First-principles data

| Formula | Symmetry | Method | Result |
|---|---|---|---|
| BaCu2O5Sc2Sr2Te2 | I4/mmm | r2SCAN | cell volume per atom 17.6 Å^3/atom |
| AsBiO3 | P21/c | an optimally tuned hybrid (PBE-based, with a spin-orbit correction) | calculated optimally tuned hybrid-functional separation between the lowest direct gap and the fundamental gap 0.32 eV |